{"formula": "Y2ZnSn", "sg": "P-1", "case": "In substituting for Sn, 1 in 8", "xc": "r²SCAN", "substitution energy [eV]": 0.77}
{"formula": "LaYBi2", "sg": "#166", "case": "P_{Bi} center, substitution level 1/14", "xc": "r²SCAN+SOC", "remark": "doubtful: it includes the strain energy of another functional's geometry", "substitution energy [eV]": -0.86}